Calculated properties

Calculations on AlTaO4 (space group Pbcn) with r2SCAN yield a bulk modulus B0 of 265 GPa.